[LDA] TaAlW2 (Fm-3m, No. 225): density of states within about 0.2 eV of the Fermi level = 0.881 states/eV per atom, mean Fermi velocity = 4.535 10⁵ m/s